Simulation summary

r²SCAN on r²SCAN+rVV10 geometries run on W-site-doped 2H-WSe₂ (P63/mmc) with an atomic ratio Sn/(W + Sn) of 4.17% (6.7×10²⁰ cm⁻³), layered bulk, ordered neutral dopant array, undoped-host r2SCAN+rVV10 cell, -6m2 site, no SOC (remark: not checked against measurements; another form is close in energy, and other methods may prefer it) finished: computed doping-induced change in the separation of the host-like conduction and valence band edges = 0.100 eV
optB88-vdW//rev-vdW-DF2 run on reaction IrCp(CO)2* → Ir(CO)2* + (Cp)* on Ir(111) precovered with 3.7 NH per nm², supercell area of 1.61 nm² (remark: the same calculation in rev-vdW-DF2 missed its lab check on clean surfaces' barriers; an adsorbate's ring lies on the surface, and has nearly left its metal; the layer has a lower arrangement that the search missed; the search may have missed a lower arrangement of the layer) finished: activation energy (E_a) relative to the adsorbed reactant state = 0.44 eV
r²SCAN+rVV10//rev-vdW-DF2 run on HCl on the Ni-terminated (100) surface of δ-Ni₂Si (axes b < a < c) bearing 15.3 Si atoms per nm², supercell area of 1.05 nm² (remark: the same calculation in rev-vdW-DF2 missed its lab check on clean surfaces) finished: ΔE_ads (negative for stable adsorption) = -0.36 eV
RPBE on rescaled rev-vdW-DF2 geometries run on Nb_Pt in PtSi(011) (Si-terminated, site depth 4.0 Å), indexed with b < a < c (remark: the same calculation in rev-vdW-DF2 missed its lab check on pure metals) finished: E_sub (Nb replacing Pt, solid Nb and Pt as references) = 0.83 eV
HSE06 run on corundum (Al₂O₃), substitutional chlorine on the oxygen site neighboring substitutional yttrium on the aluminum site, charge 0, spin 1/2, about C1 symmetry, nucleus: O with 3 Al at 1.83 to 1.97 Å and 1 Y at 2.35 Å, 2.35 Å from the atom with the most spin (remark: this charge is never the stable one) finished: oxygen-17 hyperfine interaction tensor eigenvalue closest to zero = -11.4 MHz, ¹⁷O principal hyperfine coupling constant (middle by magnitude) = -11.4 MHz, ¹⁷O principal hyperfine coupling constant (largest in magnitude) = -17.9 MHz, core-polarization contribution to the ¹⁷O isotropic hyperfine coupling constant = 0.92 MHz
HSE06 on r²SCAN geometries run on In-Ga-Zn oxide (amorphous, 3:1:1 metal atomic ratio), O atom (bonded to 3 In and 1 Ga; 3.56 Å from the defect) at an O vacancy (charge 0; the missing O was bonded to 4 In; nearest metals In at 1.8 Å, In at 2.1 Å, In at 2.4 Å, In at 2.6 Å and In at 3.8 Å) (remark: such values missed their lab check; a learned potential made the glass) finished: ¹⁷O quadrupole coupling constant (C_Q) = 2.65 MHz
rev-vdW-DF2 run on Pt(CH2CHCH2)(CH2CHCH) adsorbed on Pt(111) (remark: this method missed its lab check) finished: formation energy relative to Pt(s), CH₄(g) and H₂(g) = 4.77 eV
HSE06 on r²SCAN geometries run on OH-bearing amorphous InGaZnO₄ in reconstructed form, with OH exchanged for F at 1.7 per nm², recoil ejection of F from the surface, F atom 0.55 Å below the topmost atom, with 1 F-In bond to the surface, recoil along the outward surface normal, 1.16 nm² cell, 0 K (remark: not checked against measurements; a learned potential made the glass) finished: rigid dissociation energy for loss of neutral F (no atoms relaxed) = 5.09 eV
HSE06 run on zircon (ZrSiO₄), substitutional aluminum on the silicon site neighboring substitutional yttrium on the zirconium site, charge -1, spin 1/2, about Cs symmetry, nucleus: Si with 4 O at 1.61 to 1.63 Å, 4.02 Å from the atom with the most spin finished: N↑ − N↓ in the atom's Voronoi cell = 0.000 electrons
r²SCAN run on Pd₂Si [No. 189], structure type Fe₂P, tensile axis ∥ [21̄1̄0], other σ_ij = 0 finished: Cauchy stress at 1% tensile strain = 0.98 GPa, Cauchy stress at 2.5% tensile strain = 2.18 GPa, Cauchy stress at 5% tensile strain = 3.77 GPa, Cauchy stress at 7.5% tensile strain = 4.95 GPa, Cauchy stress at 10% tensile strain = 5.91 GPa, Cauchy stress at 12.5% tensile strain = 6.95 GPa
DD-r²SCAN run on diamond cubic Si, tellurium substitutional neighboring carbon in an interstitial position, μ_tot(q = +1) = 1 μB, μ_tot(q = 0) = 0 μB (remark: such values missed their lab check) finished: Franck–Condon energy E_FC in final charge state +1, from the ground-state geometry of initial charge state 0 = 0.10 eV, Huang–Rhys factor for lattice relaxation after the charge-state change 0 → +1, evaluated in charge state +1 = 3.6, effective harmonic phonon energy of the q = +1 potential energy curve in the +1/0 configuration coordinate diagram = 27 meV, Franck–Condon energy E_FC in final charge state 0, from the ground-state geometry of initial charge state +1 = 0.09 eV, Huang–Rhys factor for lattice relaxation after the charge-state change +1 → 0, evaluated in charge state 0 = 3.5, effective harmonic phonon energy of the q = 0 potential energy curve in the +1/0 configuration coordinate diagram = 27 meV
rev-vdW-DF2 run on surface step Ir(CH₂CHCH)* → Ir* + CH₂CHCH* on the Al/Ir-terminated (110) facet of IrAl at 5.9 Al(CH₃)/nm² precoverage, supercell area of 1.02 nm² (remark: this method puts whole depositions too far uphill; the layer rearranges into a higher form than its reference, and a lower one may exist; an adsorbed state may be short-lived) finished: ΔE of reaction with adsorbates at infinite separation = 0.95 eV